Computed values

With GGA-PBEsol, we obtain for orthorhombic Ta₂Nb₂CN₃ (space group No. 38) an electrical resistivity at 300 K of 19.5 micro-ohm cm. With r2SCAN meta-GGA, we obtain for tetragonal PdAu₂Zn (space group No. 99) an electrical resistivity at 300 K of 5.8 micro-ohm cm. With r2SCAN meta-GGA, we obtain for orthorhombic TiNbSi₂ (space group No. 26) an electrical resistivity at 300 K of 34.5 micro-ohm cm. Calculations on orthorhombic CoNiB₂ (space group No. 38) with GGA-PBEsol yield an electrical resistivity at 300 K of 15.4 micro-ohm cm. With r2SCAN meta-GGA, we obtain for tetragonal TaMoN (space group No. 129) an electrical resistivity at 300 K of 12.7 micro-ohm cm. With r2SCAN meta-GGA, we obtain for MgScRh (space group I4mm) (remark: doubtful) an electrical resistivity at 300 K of 26.2 micro-ohm cm. With r2SCAN meta-GGA, we obtain for hexagonal Ta₂IrAl₃ (space group No. 194) an electrical resistivity at 300 K of 45.3 micro-ohm cm. Calculations on ZrNi2Si2 (space group I4/mmm) with r2SCAN meta-GGA yield an electrical resistivity at 300 K of 12.6 micro-ohm cm.